First-principles data

| crystal | space group | case | theory | result |
|---|---|---|---|---|
| La2 Mg1 Si3 Zn4 | C222, #21 | Al atom occupying a Si lattice site (4-fold site), 1 in 9 | PBEsol | N(E) within ~0.4 eV of E_F 0.306 states/eV per atom |
| Ba1 P4 Pd2 | I4/mmm, #139 | - | HISS+SOC | N(E) within ~0.4 eV of E_F 0.178 states/eV per atom |
| Fe1 P1 Ti1 | P-62m, #189 | S atom occupying a P lattice site (next to 3 Fe and 6 Ti), 1 in 9 | PBEsol | N(E) within ~0.4 eV of E_F 0.742 states/eV per atom |
| Sb5 Sc8 Sn1 | I-4, #82 | - | r2SCAN | N(E) within ~0.4 eV of E_F 0.922 states/eV per atom |
| Ir1 Mo1 Nb1 Zr1 | F-43m, #216 | Sn atom occupying a Nb lattice site, 12.5% Sn | r2SCAN | N(E) within ~0.4 eV of E_F 0.312 states/eV per atom |
| C4 Hf3 Ti2 W3 | P3m1, #156 | - | PBEsol | N(E) within ~0.4 eV of E_F 0.776 states/eV per atom |
| Gd1 La3 O1 | Cmmm, #65 | - | HSE06 | N(E) within ~0.4 eV of E_F 0.692 states/eV per atom; maximum local spin moment 7.813 μ_B |
| Y2FeC4 | Ibam | - | HSE12 | N(E) within ~0.4 eV of E_F 0.056 states/eV per atom |
| Mo1 Ni1 Rh2 | Amm2, #38 | - | PBEsol | N(E) within ~0.4 eV of E_F 0.875 states/eV per atom |
| Hf2 S8 Sn1 Ta1 | P3m1, #156 | La atom occupying a Hf lattice site (site 2 of 2), 1 in 8 | r2SCAN | N(E) within ~0.4 eV of E_F 0.263 states/eV per atom |
| Co1 Hf2 Ni3 Si4 | P-4m2, #115 | - | rVV10 | N(E) within ~0.4 eV of E_F 0.590 states/eV per atom; spin polarization around the Fermi energy 1.59 %; maximum local spin moment 0.535 μ_B |
| In5 Ti2 | P4/mbm, #127 | Cd atom occupying an In lattice site (site 2 of 2), 1 in 20 | HSE06 | N(E) within ~0.4 eV of E_F 0.513 states/eV per atom |